Computed values

We ran r2SCAN on Li3OF (space group Pm-3m) and found that its heat of formation is -2.04 eV atom⁻¹.